r2SCAN predicts that the complex formed by substitutional In on the Ga site and a N vacancy defect in wurtzite gallium nitride (charge state +3) (remark: such values missed their lab check) has a N 1s BE(defective) − BE(pristine), initial state only, 2-atom mean for the lower-valued of 2 kinds of site at 2.5 Å from the defect centre of 1.24 eV, an initial-state chemical shift of the nitrogen 1s binding energy, referenced to the perfect lattice, for the atom with the higher value of 2 distinct kinds lying 2.5 Å from the centre of the defect of 1.30 eV, a N 1s XPS binding energy shift from the pristine host (initial-state approximation, one atom 3.0 Å away from the defect center) of 1.45 eV, a N 1s core-electron binding energy shift ΔCEBE referenced to defect-free bulk (initial-state model, mean of 4 atoms at a distance of 3.4 Å from the defect centre) of 1.44 eV and a N 1s core-electron binding energy shift ΔCEBE referenced to defect-free bulk (initial-state model, mean of 2 atoms at a distance of 4.1 Å from the defect centre) of 1.38 eV.